Simulation summary

formula	symmetry	theory	average imaginary part of the interband relative permittivity (800–2500 nm)
intermetallic HfCu3	Pmmn	r²SCAN	31
intermetallic LaMgIn2Al	I-4m2	r²SCAN	33
intermetallic TaVNiIr	Pmmm	r²SCAN	48
C14 WBe2	P63/mmc	r²SCAN	34
intermetallic Pd2CuZn5	I4/mmm	r²SCAN	22
RhGa5	I4/mcm	r²SCAN	34
intermetallic HfPdCu	P4/nmm	r²SCAN	17
Y3Au2Al7	Cmmm	r²SCAN	34
Zr2Ru12P7	P-6	r²SCAN	31
La2Pt3CuAs4	P-4m2	r²SCAN	30
intermetallic TiNiGa	P-6m2	r²SCAN	26
fluorite-type thulium dihydride	-	r²SCAN	0.00
intermetallic Zr5Ru6Sn	Immm	r²SCAN	30
intermetallic Zr3Nb2Ir3	P6_3/mcm	r²SCAN	36
intermetallic ZrTiNi2	Amm2	r²SCAN	46
Ba2SbTe5	I4mm	r2SCAN+rVV10	12
Ti2CrNiIr2Al2	P-4m2	r²SCAN	22
strontium palladium silicide (Sr4Pd3Si)	Pmm2	r²SCAN	21
intermetallic NbPt12Sn3	P4/mmm	r²SCAN	26
lanthanum tin phosphide (La5Sn2P2)	Cmce	r2SCAN+rVV10	21
intermetallic Y2InSn	Amm2	r²SCAN	18
nickel gold nitride (Ni3AuN)	Pmmm	r²SCAN	41
intermetallic Hf5In3	P4/mmm	r²SCAN	23
ErNiB4	Pbam	r²SCAN	27
neodymium iridium boride (NdIr3B2)	P6/mmm	r²SCAN	27
TiSiS	P4/nmm	r²SCAN	11
La4SnAs2Te	P2/m	r2SCAN+rVV10	15
intermetallic Hf2Be2Tl	Cmmm	r²SCAN	27
intermetallic Cu2Au8Al3	Cmmm	r²SCAN	56
intermetallic LaNi2Al3	Cmcm	r²SCAN	34
strontium palladium platinum nitride (Sr2PdPtN)	P4/mmm	r²SCAN	13
intermetallic Ir3Ga4	R-3m	r²SCAN	28